Calculated properties

Calculations on V2Co2Se3S3 (space group Pm, #6) with LDA yield a near-Fermi-level density of states (DOS, window half-width ≈ 0.2 eV) of 0.600 states/eV per atom.
With GGA-PBEsol, we obtain for Co2TaB4 (space group Immm, #71) a near-Fermi-level density of states (DOS, window half-width ≈ 0.2 eV) of 0.276 states/eV per atom.
With r²SCAN, we obtain for In2AuNi2 (space group P3m1, #156) (external pressure of 8 GPa) a near-Fermi-level density of states (DOS, window half-width ≈ 0.2 eV) of 0.472 states/eV per atom.
Calculations on IrCr2 (space group Cmcm, #63) ((001) biaxial strain, ε = +3%) with optB88-vdW (remark: doubtful: the average over energy may be far from the value at the Fermi level itself, and can even change the other way) yield a near-Fermi-level density of states (DOS, window half-width ≈ 0.2 eV) of 1.160 states/eV per atom.
Calculations on NbHf2S3Te3 (space group P3m1, #156) ((0001) biaxial strain, ε = -2%) with HSE06+D3(BJ) yield a near-Fermi-level density of states (DOS, window half-width ≈ 0.2 eV) of 0.356 states/eV per atom.
Calculations on Al3Ni4W (space group I4/mmm, #139) (uniaxial [001] strain of -1%) with r2SCAN+rVV10 yield a near-Fermi-level density of states (DOS, window half-width ≈ 0.2 eV) of 0.479 states/eV per atom, a strain energy Es of 0.523 meV/atom and a uniaxial stress (tension positive) of -1.579 GPa.
With LDA+SOC, we obtain for CaAu4In2 (space group I4/mmm) (-3% biaxial strain in the (100) plane) a near-Fermi-level density of states (DOS, window half-width ≈ 0.2 eV) of 0.311 states/eV per atom.
Calculations on CoFe2Mn (space group I4/mmm, #139) with GGA-PBEsol (remark: doubtful) yield a near-Fermi-level density of states (DOS, window half-width ≈ 0.2 eV) of 0.986 states/eV per atom, a mean Fermi velocity ⟨vF⟩ of 2.587 10⁵ m/s, a spin polarization near EF of 5.37 %, a Voigt–Reuss–Hill shear modulus of 138.5 GPa, an isotropic Young's modulus in the Voigt–Reuss–Hill (VRH) scheme of 333.1 GPa and a C11 of 293.4 GPa.
Calculations on ZnMgSi (space group P63/mmc, #194) with HSE06 yield a near-Fermi-level density of states (DOS, window half-width ≈ 0.2 eV) of 0.101 states/eV per atom.
With r²SCAN, we obtain for Mn3ReHf2 (space group R-3m, #166) a near-Fermi-level density of states (DOS, window half-width ≈ 0.2 eV) of 0.533 states/eV per atom, a spin polarization near EF of 47.13 %, a Voigt–Reuss–Hill shear modulus of 91.23 GPa, an isotropic Young's modulus in the Voigt–Reuss–Hill (VRH) scheme of 233.6 GPa, a C11 of 305.0 GPa and a C12 of 95.87 GPa.
Calculations on Al5Ni3PtIr (space group P4mm, #99) with LDA yield a near-Fermi-level density of states (DOS, window half-width ≈ 0.2 eV) of 0.337 states/eV per atom.
Calculations on NiFe7 (space group Fm-3m, #225) with r²SCAN (remark: not the ground state; doubtful: the average over energy may be far from the value at the Fermi level itself, and can even change the other way) yield a near-Fermi-level density of states (DOS, window half-width ≈ 0.2 eV) of 0.901 states/eV per atom.
Calculations on BiLuO2 (space group R-3m, #166) with r²SCAN yield a near-Fermi-level density of states (DOS, window half-width ≈ 0.2 eV) of 0.113 states/eV per atom.
Calculations on Pt (space group Fm-3m, #225) (uniaxial [001] strain of -3.6%) with LAK yield a near-Fermi-level density of states (DOS, window half-width ≈ 0.2 eV) of 1.818 states/eV per atom, a mean Fermi velocity ⟨vF⟩ of 4.065 10⁵ m/s, a strain energy Es of 3.626 meV/atom and a uniaxial stress (tension positive) of -2.194 GPa.
With OFR2, we obtain for In3MgIr (space group Pm-3m, #221) a near-Fermi-level density of states (DOS, window half-width ≈ 0.2 eV) of 0.427 states/eV per atom.
With r2SCAN+rVV10, we obtain for PtPd6 (space group C2/m, #12) a near-Fermi-level density of states (DOS, window half-width ≈ 0.2 eV) of 1.965 states/eV per atom.